Computed values

Within GGA-PBE, tetragonal Fe2RhCo (P4/mmm) is found to have a density of states within about 0.2 eV of the Fermi level of 0.805 states/eV per atom, a mean Fermi velocity of 2.964 10⁵ m/s, a spin polarisation near the Fermi level of -65.68 % and a largest spin moment on one atom of 2.936 μB.

A (100) slab of tetragonal BaRhAgAs2 (I-4m2) (8.9 Å thick layer) was studied in GGA-PBE, where its density of states within about 0.2 eV of the Fermi level equals 0.489 states/eV per atom.

Within PBE+D3, rhombohedral Ga2NAs (R3m) is found to have a density of states within about 0.2 eV of the Fermi level of 0.129 states/eV per atom.

The (110) surface of Ru (Fm-3m) (8.0 Å film) was studied in optB86b-vdW, where its density of states within about 0.2 eV of the Fermi level equals 1.221 states/eV per atom.